Computed values

N on O's site in amorphous InGaZnO4 of low density (5.24 g/cm³), at an O site originally bonded to Ga at 1.82 Å, Zn at 1.90 Å, In at 2.11 Å by DD-PBE0 (remark: a learned potential made the glass; not checked against measurements, and a related check on crystals missed; a single hole may be bound too weakly; one site in one model) => (0/+1) thermodynamic transition level below the conduction band edge 2.16 eV, (0/+1) thermodynamic transition level above the valence band edge 1.76 eV